Computed values

## ScZr₂O₅Br (Pmmn), nonmagnetic calculation
r2SCAN+D4 results
E_form: -3.51 eV atom⁻¹

## LuScS₃ (R3c)
r2SCAN+rVV10 results
E_form: -2.25 eV atom⁻¹

## RbTi2N3 (P-3m1)
DFT-PBEsol results
E_form: -1.24 eV atom⁻¹

## Ca₃Mg (Pm3̄m)
r2SCAN+rVV10 results
E_form: -0.01 eV atom⁻¹

## Co3Cu2Be2Al2 (I4/mmm)
DFT-PBEsol results
E_form: -0.38 eV atom⁻¹

## CsInBr₃ (Fm3̄m)
r2SCAN+rVV10 results
E_form: -1.41 eV atom⁻¹

## rock-salt rubidium fluoride (Fm3̄m)
PBE0 results
E_form: -2.75 eV atom⁻¹
observed: formation enthalpy -549.3 kJ/mol (298 K)

## K2MgF4 (I4/mmm)
DFT (r2SCAN) results
E_form: -3.39 eV atom⁻¹

## CsInTeCl6 (F-43m)
rev-vdW-DF2 results
E_form: -1.19 eV atom⁻¹

## Au₂BrCl (Pmma)
r2SCAN+rVV10 results
E_form: -0.20 eV atom⁻¹

## BaHfS3 (Pnma)
DFT (r2SCAN) results
E_form: -2.14 eV atom⁻¹

## Cs3Pt2Ge2Br (F-43m)
r2SCAN+rVV10 results
E_form: -0.57 eV atom⁻¹

## BaCa₂Au₅ (Cmmm)
DFT (r2SCAN) results
E_form: -0.76 eV atom⁻¹

## CsTlI₃ (R3̄)
r2SCAN+rVV10 results
E_form: -0.99 eV atom⁻¹

## ThTeSeI2 (C2/m)
vdW-DF3-opt2 results
E_form: -1.07 eV atom⁻¹

## Bi₂Sb₂Te₃ (R3̄m)
DFT (r2SCAN) results
E_form: -0.18 eV atom⁻¹